{"formula": "orthorhombic NiCaSb", "sg": "Pnma, #62", "xc": "r2SCAN", "formation energy [eV/atom]": -0.73}
{"formula": "orthorhombic CdMgAs₄", "sg": "F222, #22", "xc": "r2SCAN", "volume [Å³/atom]": 24.8}
{"formula": "rhombohedral HfInSc₃N₅", "sg": "R3m, #160", "case": "(101̄7) surface plane", "xc": "r2SCAN", "surface energy [J/m2]": 1.38}
{"formula": "monoclinic Ni₂Fe₃Mn₃Zr₄", "sg": "C2/m, #12", "xc": "r2SCAN", "largest atomic moment [μB]": 3.26, "magnetisation [T]": 0.81, "size of the spin polarisation at Fermi level [%]": 16, "lead of parallel spins over the best other order [meV per magnetic atom]": 30}
{"formula": "monoclinic TcMoW₂TaO₁₅", "sg": "P2₁, #4", "xc": "HSE06", "computed least direct gap [eV]": 1.77}
{"formula": "monoclinic V₇CrMg₃₂O₄₀", "sg": "P2/m, #10", "xc": "r2SCANh", "density [g/cm³]": 4.03, "energy above competing phases [meV/atom]": 19}
{"formula": "orthorhombic Mn₂ThSiC", "sg": "Cmcm, #63", "xc": "SCAN", "density [g/cm³]": 8.19, "states at Fermi level [per eV per atom]": 0.13}
{"formula": "orthorhombic PdCu₆O₈", "sg": "Immm, #71", "case": "(010) surface plane", "xc": "r2SCAN", "surface energy [J/m2]": 0.96}
{"formula": "monoclinic Ba₄₀MoCBi₁₅O₁₅", "sg": "Cm, #8", "xc": "r2SCAN+rVV10", "density [g/cm³]": 6.05, "energy above competing phases [meV/atom]": 133, "cohesive energy [eV/atom]": 4.27, "states at Fermi level [per eV per atom]": 0.00}
{"formula": "monoclinic Rh₇OsGe₄", "sg": "Pm, #6", "xc": "r2SCAN", "density [g/cm³]": 11.96, "cohesive energy [eV/atom]": 5.50, "states at Fermi level [per eV per atom]": 0.632}
{"formula": "tetragonal SnAl₂BeAs₄", "sg": "I4̄, #82", "xc": "r2SCAN+rVV10", "shear modulus [GPa]": 45, "Young's modulus [GPa]": 112}
{"formula": "orthorhombic Pb₃In₂ThNa₂", "sg": "Imm2, #44", "xc": "r2SCAN+rVV10", "formation energy [eV/atom]": -0.28}
{"formula": "NiMn3Mo2N6", "sg": "R-3m", "xc": "r2SCAN", "computed band gap [eV]": 0.00}
{"formula": "orthorhombic PdTa₂B", "sg": "Cmcm, #63", "xc": "PBEsol", "shear modulus [GPa]": 120, "Young's modulus [GPa]": 311}
{"formula": "trigonal Sn₆TiZr₁₁", "sg": "P3̄1m, #162", "xc": "r2SCAN", "largest atomic moment [μB]": 1.04, "magnetisation [T]": 0.00, "size of the spin polarisation at Fermi level [%]": 0.00, "lead of parallel spins over the best other order [meV per magnetic atom]": -70.8}
{"formula": "cubic VOs₂Ge", "sg": "Fm3̄m, #225", "xc": "r2SCAN+rVV10", "density [g/cm³]": 15.42, "energy above competing phases [meV/atom]": 69, "cohesive energy [eV/atom]": 6.68, "states at Fermi level [per eV per atom]": 0.53}
{"formula": "monoclinic Fe₈Sm₉Ge₁₂O₄₈", "sg": "C2, #5", "xc": "r2SCAN", "remark": "4f moments left out; the magnetic order is undecided", "net magnetic moment [μB/atom]": 0.00}
{"formula": "monoclinic Ta₈Na₃N₁₂", "sg": "C2/m, #12", "case": "(133̄) surface plane", "xc": "r2SCAN", "work function [eV]": 2.70}
{"formula": "monoclinic CuAcAs₂", "sg": "P2₁/m, #11", "case": "(101) surface plane", "xc": "r2SCAN+rVV10", "work function [eV]": 4.23}
{"formula": "rhombohedral AlBePTe", "sg": "R3m, #160", "xc": "HSE06+D3", "computed band gap [eV]": 2.18}
{"formula": "monoclinic NbNa₂SbO₆", "sg": "P2₁/c, #14", "case": "V_O center", "xc": "the study of a defect in HSE06 (with r2SCAN's lattice and size correction)", "defect's donor level by HSE06, below the conduction-band bottom [eV]": 1.96, "distance of the anion vacancy's deepest level from a band edge, by HSE06 [eV]": 1.96}
{"formula": "monoclinic NbTaHfLuC₄", "sg": "P2/m, #10", "xc": "r2SCAN", "formation energy [eV/atom]": -0.80}
{"formula": "orthorhombic Cr₇Al₇TlGeSb₈O₄₈", "sg": "Cmm2, #35", "xc": "r2SCAN+U", "density [g/cm³]": 5.83, "energy above competing phases [meV/atom]": 43}
{"formula": "tetragonal Be₂ZnHgTe₄", "sg": "I4̄, #82", "xc": "r2SCAN+rVV10", "bulk modulus [GPa]": 54}